DFT results

| compound | space group | functional | result |
|---|---|---|---|
| intermetallic Sr₂Ag₃In | #8 | revTPSS | ρ_calc 6.58 g/cc; total density of states (TDOS) at EF 0.64 per eV per atom |
| double perovskite Sr₂YTaO₆(010) surface | - | r2SCAN | specific surface energy 1.28 J m-2 |
| chalcopyrite LiGaTe₂ | #122 | r2SCAN | ρ_calc 4.57 g/cc; energy relative to competing phases -30 meV atom⁻¹; cohesive energy per atom 2.98 eV/atom |
| As1 In8 Sb7 | #216 | r2SCAN | ρ_calc 5.57 g/cc; energy relative to competing phases 11 meV atom⁻¹; cohesive energy per atom 2.75 eV/atom; total density of states (TDOS) at EF 0.00 per eV per atom |
| ZnBeSi2N4 | Pc | TASK | computed Eg^dir − Eg (TASK) 0.06 eV |
| strontium bismuth titanium oxide SrBi₄Ti₄O₁₅ | #139 | r2SCAN | computed Kane energy parameter of the lowest vertical band-to-band transition 0.01 eV |
| Cd3 S1 Se2 | #9 | derived from AMSET without the carriers' screening of phonons (r²SCAN's bands fitted to HSE06's, with spin-orbit coupling), and from the phonons' Boltzmann equation (r²SCAN) | n-type zT_max at 600 K with κ_lat extrapolated from 300 K 0.081 |
| calcium copper nitride Ca₂CuN₂ | #139 | r²SCAN+rVV10 | ρ_calc 3.74 g/cc; energy relative to competing phases 27 meV atom⁻¹; cohesive energy per atom 4.38 eV/atom; total density of states (TDOS) at EF 0.53 per eV per atom |